Simulation summary

| Compound | Space group | Case | Method | Remark | Result |
|---|---|---|---|---|---|
| SnSiO4 | No. 186 | - | MACE-MPA-0 (machine-learned potential) | - | ΔHf -2.13 eV atom⁻¹ |
| Bi2SbTe4 | No. 74 | - | AM05 | doubtful: it includes the strain energy of another functional's geometry | ΔHf -0.13 eV atom⁻¹ |
| IrMgRbCl6 | No. 149 | neutral interstitial H (H_i), 27-site supercell, all Δμ = 0 relative to the elemental phases | optPBE-vdW | doubtful: it includes the strain energy of another functional's geometry | formation energy 1.16 eV |
| CaPdO3 | P6322 | - | PBEsol | - | C44 48.91 GPa; Hill-averaged Poisson ratio 0.309; aggregate compressional wave velocity VP 5.880 km/s; S-wave velocity of the polycrystalline material 3.089 km/s; elastic Debye temperature θD 433.6 K |
| AuAg3In | R3m | (11-20) surface, 8.9 Å film | HSE06 | doubtful: it includes the strain energy of another functional's geometry | surface formation energy 0.64 J/m^2 |
| AlZn2MgCa | No. 119 | neutral Al vacancy (VAl), 25 atoms per supercell | r2SCAN+rVV10 | - | near-Fermi-level density of states (DOS, window half-width ≈ 0.4 eV) 0.464 states/eV per atom |
| Zr2Hf2N3 | No. 2 | neutral N vacancy (VN) (next to 2 Hf and 4 Zr), 28 atoms per supercell | r2SCAN | - | near-Fermi-level density of states (DOS, window half-width ≈ 0.4 eV) 0.380 states/eV per atom |
| CrMnTiO6 | No. 149 | - | PBEsol+SOC | not the ground state | near-Fermi-level density of states (DOS, window half-width ≈ 0.4 eV) 0.356 states/eV per atom; maximum atom-resolved spin moment 2.632 μB; largest magnitude of the atomic orbital moment μL 0.042 μB |
| RbMgCrF6 | P312 | - | LDA | - | maximum atom-resolved spin moment 2.970 μB |
| Mo5S3Se7 | Cm | sheet, 1 layer | r2SCAN | - | conduction-band effective mass 0.49 m₀ |
| (11-20) Zn3Mg2Se4Te surface | No. 160 | d_slab = 4.1 Å | PBEsol | - | IP 5.83 eV |
| AlV7 | No. 166 | Al-site Tl (Tl_Al), on 1 of 4 sublattice sites | LDA | - | near-Fermi-level density of states (DOS, window half-width ≈ 0.4 eV) 1.292 states/eV per atom |
| Ta3B4 | No. 71 | B-site Se (SeB) (9-fold site), on 1 of 20 sublattice sites | HSE06 | doubtful: it includes the strain energy of another functional's geometry | substitution energy 6.42 eV |
| Mg3ZrPt2 | Pmc21 | - | r2SCAN | - | average volume per atom 18.7 A^3/atom |
| Pt2Sn2TiSe10 | No. 156 | Pt-site Nb (NbPt) (site 1 of 2), on 1 of 6 sublattice sites | r2SCAN | doubtful: it includes the strain energy of another functional's geometry | substitution energy -0.72 eV |
| Ti2GeO6 | C2/c | (010) surface, 12.3 Å film | SG4 | - | E_vac − E_CBM 3.24 eV |